DFT results

Ti₅Ru₆Sb [Immm, no. 71]
functional: r2SCAN meta-GGA
electric field gradient Vzz at Sb: 2.06 ×10²¹ V/m²
quadrupole asymmetry parameter for antimony: 0.77
magnitude of CQ(Sb): 27.1 MHz
highest Sb NQR frequency: 7.44 MHz

K₁₀SrSn₁₂ [I4̄3m, no. 217]
functional: r2SCAN meta-GGA
electric field gradient Vzz at Sr: 0.00 ×10²¹ V/m²
electric field gradient Vzz at Sn: -9.54 ×10²¹ V/m²
quadrupole asymmetry parameter for tin: 0.90

Ra2AlH7 [C2/c]
functional: r2SCAN meta-GGA
electric field gradient Vzz at Al: 0.52 ×10²¹ V/m²
quadrupole asymmetry parameter for aluminum: 0.33
magnitude of CQ(Al): 1.85 MHz
highest Al NQR frequency: 0.544 MHz

CrMo₂Se₂S₄ [R3m, no. 160]
functional: r²SCAN+rVV10
electric field gradient Vzz at Cr: -3.80 ×10²¹ V/m²
quadrupole asymmetry parameter for chromium: 0.75
magnitude of CQ(Cr): 13.8 MHz
highest Cr NQR frequency: 7.51 MHz

Mg₄MnTe₅ [I4̄, no. 82]
functional: r²SCAN+rVV10
electric field gradient Vzz at Mg: 0.043 ×10²¹ V/m²
quadrupole asymmetry parameter for magnesium: 0.83
magnitude of CQ(Mg): 0.205 MHz
highest Mg NQR frequency: 0.056 MHz
electric field gradient Vzz at Mn: 0.042 ×10²¹ V/m²
quadrupole asymmetry parameter for manganese: 0.00

BiUVO6 [P-31c]
functional: r²SCAN+U
electric field gradient Vzz at Bi: -5.36 ×10²¹ V/m²
quadrupole asymmetry parameter for bismuth: 0.00
magnitude of CQ(Bi): 54.7 MHz
highest Bi NQR frequency: 9.12 MHz
electric field gradient Vzz at V: 7.22 ×10²¹ V/m²
quadrupole asymmetry parameter for vanadium: 0.00

V₂Cr₂C₃ [C2/m, no. 12]
functional: r2SCAN meta-GGA
electric field gradient Vzz at V: 2.92 ×10²¹ V/m²
quadrupole asymmetry parameter for vanadium: 0.57
magnitude of CQ(V): 3.67 MHz
highest V NQR frequency: 0.759 MHz
electric field gradient Vzz at Cr: -2.97 ×10²¹ V/m²
quadrupole asymmetry parameter for chromium: 0.06

LiTl₃Zr₂S₆ [C2/m, no. 12]
functional: r2SCAN meta-GGA
electric field gradient Vzz at Li: -0.022 ×10²¹ V/m²
quadrupole asymmetry parameter for lithium: 0.27
magnitude of CQ(Li): 0.021 MHz
highest Li NQR frequency: 0.011 MHz
electric field gradient Vzz at Zr: -0.30 ×10²¹ V/m²
quadrupole asymmetry parameter for zirconium: 0.59

Y₂RuZn₂ [C2/m, no. 12]
functional: r2SCAN meta-GGA
electric field gradient Vzz at Ru: -6.94 ×10²¹ V/m²
quadrupole asymmetry parameter for ruthenium: 0.26
magnitude of CQ(Ru): 77.2 MHz
highest Ru NQR frequency: 22.9 MHz

Sc₄GeSe₂ [Cmcm, no. 63]
functional: r2SCAN meta-GGA
electric field gradient Vzz at Ge: 8.32 ×10²¹ V/m²
quadrupole asymmetry parameter for germanium: 0.66
magnitude of CQ(Ge): 39.5 MHz
highest Ge NQR frequency: 6.33 MHz
electric field gradient Vzz at Se: -2.66 ×10²¹ V/m²
quadrupole asymmetry parameter for selenium: 0.18

Ru2TaIn [P4/mmm]
functional: r2SCAN meta-GGA
electric field gradient Vzz at Ru: -3.90 ×10²¹ V/m²
quadrupole asymmetry parameter for ruthenium: 0.00
magnitude of CQ(Ru): 43.4 MHz
highest Ru NQR frequency: 13.0 MHz
electric field gradient Vzz at Ta: 10.3 ×10²¹ V/m²
quadrupole asymmetry parameter for tantalum: 0.00

Ti₄GaSnC₂ [P6̄m2, no. 187]
functional: r2SCAN meta-GGA
electric field gradient Vzz at Ga: -15.7 ×10²¹ V/m²
quadrupole asymmetry parameter for gallium: 0.00
magnitude of CQ(Ga): 65.1 MHz
highest Ga NQR frequency: 32.6 MHz
electric field gradient Vzz at Sn: -29.8 ×10²¹ V/m²
quadrupole asymmetry parameter for tin: 0.00

Pd12Ga3Al [P4/mmm]
functional: r2SCAN meta-GGA
electric field gradient Vzz at Al: -0.11 ×10²¹ V/m²
quadrupole asymmetry parameter for aluminum: 0.00
magnitude of CQ(Al): 0.401 MHz
highest Al NQR frequency: 0.120 MHz

Ag₃ZnSn [P2₁/m, no. 11]
functional: r2SCAN meta-GGA
electric field gradient Vzz at Zn: 4.84 ×10²¹ V/m²
quadrupole asymmetry parameter for zinc: 0.02
magnitude of CQ(Zn): 14.3 MHz
highest Zn NQR frequency: 4.28 MHz
electric field gradient Vzz at Sn: -7.21 ×10²¹ V/m²
quadrupole asymmetry parameter for tin: 0.27

Cs₂KAlCl₆ [Fm3̄m, no. 225]
functional: r²SCAN+rVV10
electric field gradient Vzz at Cs: 0.00 ×10²¹ V/m²
electric field gradient Vzz at K: 0.00 ×10²¹ V/m²
electric field gradient Vzz at Al: 0.00 ×10²¹ V/m²
electric field gradient Vzz at Cl: 10.0 ×10²¹ V/m²
quadrupole asymmetry parameter for chlorine: 0.00
magnitude of CQ(Cl): 19.8 MHz

La3Co3Al [Cmcm]
functional: r2SCAN meta-GGA
electric field gradient Vzz at Al: -2.18 ×10²¹ V/m²
quadrupole asymmetry parameter for aluminum: 0.81
magnitude of CQ(Al): 7.72 MHz
highest Al NQR frequency: 2.11 MHz